First-principles data

According to rev-vdW-DF2, the formation of MoO2Cl* and NH3* from MoO2(NH3)Cl* on the Mo/N-terminated (001) facet of β-phase Mo2N (remark: this method puts whole depositions too far uphill; the program warned about an electronic state) has an energy of reaction with all species adsorbed separately of -0.07 eV. At the optB88-vdW//rev-vdW-DF2 level, the dissociation of adsorbed PH3 into adsorbed PH2 and H on the Co/Si-terminated CoSi(100) surface (remark: not checked against measurements) shows an energy of reaction with all species adsorbed separately of 0.24 eV.